Computed values

crystal & space group & method & AFQMC atomic volume [Å3/atom] & bulk modulus K calculated with AFQMC [GPa] \\
\hline
BaSrSnO4 & P4/nmm & AFQMC on the volume (with the RPA's size correction and r2SCAN's curve) & 15.49 & 119 \\